r²SCAN+D3(BJ) gives Bi₃SbSe₃Te₃ [Cm] a cell parameter a of 7.345 Å, a lattice parameter b of 4.241 Å and a c-axis lattice parameter of 20.23 Å.